| compound | symmetry | method | result |
|---|---|---|---|
| Fe3Ni3P2 | C2 | r²SCAN | cell volume per atom 11.1 Å³/atom |
| ZnInSnSb3 | P3m1 | r²SCAN | net magnetization 0.00 μ_B/atom |